Computed values

[HSE06] C dangling bond (backed by three Si, a C adatom over a second-layer C) with B in place of the C near the interface of SiO2 on the polar faces of 4H-SiC, 0.4 Å into the amorphous SiO2 from interface 1, the Si face, (0001), of 4H-SiC against SiO2 (remark: one site in one model): spin-only total magnetic moment of the supercell, charge state +1 = 1 μB, shortest interatomic distance from the B atom to a bonded neighbour, C, charge state +1 = 1.669 angstrom, partial charge of the boron atom from intrinsic atomic orbitals, charge state +1 = -0.47 e, largest atomic Hirshfeld spin population, on Si, charge state +1 = 0.26 μB